Calculated properties

SnGe2Se2Te [Cmc21], (110) surface, 11.4 Å film; N12-SX; EA 3.14 eV
CdCaCs2I6 [No. 164], (10-10)-oriented surface, 14.3 Å slab; PBEsol+D3(BJ); EA 3.03 eV